At the r2SCAN+D3(BJ)-ATM level, the (11-20) surface of Zn4S3Te (R3m) (9.8 Å film) shows an electron affinity χ of 3.39 eV.

According to r2SCAN, yttrium replacing lanthanum in LaPd2Sb2 (Cmme) (1/6 substitution) has a mean density of states in a window of roughly ±0.4 eV centred on E_F of 0.382 states/eV per atom.

According to PBEsol, W3Te4 (R-3) has a bulk elastic modulus of 44 GPa.

According to PBEsol, Sr3Pd2Al9 (Immm) has a formation energy from the elements of -0.42 eV/atom.

According to HSE06, WAlO4 (C2/m) has a computed maximum gap around the Fermi energy of 2.348 eV and a computed ε(lowest unoccupied) − ε(highest occupied) of 2.348 eV.

At the PBEsol+DMFT level, hydrogen replacing nitrogen (site 2 of 3) in Nb4VN5 (P-6m2) (1/20 substitution) shows a maximum dynamically screened moment of a d shell in the paramagnetic state of 0.116 μ_B and a maximum instantaneous local moment of a d shell of 1.686 μ_B.

According to PBEsol, the (010) surface of SiC (Amm2) (15.7 Å film) has a computed band gap of 0.00 eV. Measurements on bulk SiC (α, P63mc) find a band gap of 2.9 eV (indirect, approximate).

At the PBEsol level, a neutral Ru-on-I antisite (site 2 of 5) in Y6RuI10 (P-1) (34-atom cell, from the pure elements) shows a formation enthalpy of 4.54 eV.

According to PBEsol, aluminum replacing iron (next to 2 Fe and 10 Pt) in Fe3Pt5 (P2/m) (1/12 substitution) has a lattice constant a of 5.392 Å, a lattice constant b of 3.822 Å, a c of 5.402 Å, a mean distance between the dopant and its 12 nearest neighbours of 2.713 Å and a relative change in volume per atom of 0.290 %.

According to r2SCAN, Sr2ScRuO6 (R-3) (remark: not the ground state) has a lattice constant a of 5.658 Å and a c of 13.71 Å.

At the r2SCAN+SOC level, tellurium replacing antimony in CaZnSbH (R-3m) (1/8 substitution) shows an energy of substitution of 0.22 eV.

According to HSE06, a neutral missing rhodium atom in CrFe4Rh (F-43m) (24-site supercell) has a mean density of states in a window of roughly ±0.4 eV centred on E_F of 0.472 states/eV per atom, a spin polarisation near the Fermi level of -41.58 %, a net spin magnetization integrated over the cell of 65.49 μ_B and a maximum site-projected spin moment of 3.714 μ_B.

According to HSE06, Zn4Ge4Te3Se (P3m1) (remark: doubtful: it includes the strain energy of another functional's geometry) has a formation energy from the elements of 0.09 eV/atom.

At the LDA level, the (10-10) surface plane of UPdGa (P-62m) (11.7 Å slab) shows a net magnetization of 0.77 μB per atom.

According to PET-MAD-S 1.6 (machine-learned potential), KInAu2I4 (I222) has a cell volume per atom of 38.5 Å3/atom.

At the LDA level, Sr2CaI6 (C2/m) (remark: doubtful) shows an electron effective mass m* of 0.68 mₑ.

According to BLYP, fluorine replacing oxygen (site 2 of 3) in Ru2O5 (C2/c) (1/20 substitution) (remark: doubtful: it includes the strain energy of another functional's geometry) has an energy of substitution of -1.35 eV.

According to r2SCAN, the (0 1 0) surface plane of LaYNiCu (Amm2) (7.5 Å slab) has a mean density of states in a window of roughly ±0.2 eV centred on E_F of 0.652 states/eV per atom.

At the PBEsol level, In3P2As (P63mc) shows a bulk elastic modulus of 63 GPa.

According to r2SCAN, sulfur replacing selenium (3-fold site) in a sheet of Bi2Se2Te (7.14% S doping) (remark: doubtful) has an ionization potential of 5.68 eV.

At the MACE-MPA-0 (machine-learned potential) level, zinc replacing cobalt in ZrIrCo4 (F-43m) (1/16 substitution) shows an energy of substitution of -0.02 eV.

According to rev-vdW-DF2, a freestanding sheet of Sn3S4Se2 (C2/m) (number of layers: 1) has an electron affinity χ of 5.45 eV.

According to r2SCAN, Ga substituting for Sn (site 1 of 2) in SnGe5 (P3m1) (1 in 8) has a lattice constant a of 4.087 Å, a c of 20.31 Å, a mean distance between the dopant and its 4 nearest neighbours of 2.440 Å and a relative change in volume per atom of -1.450 %.

At the r2SCAN0 level, a neutral Br-on-Hg antisite in Ag2HgBr4 (I-42m) (35-atom cell) shows a computed maximum gap around the Fermi energy of 2.339 eV, a computed ε(lowest unoccupied) − ε(highest occupied) of 0.916 eV, a net spin magnetization integrated over the cell of 1 μ_B and a maximum site-projected spin moment of 0.110 μ_B.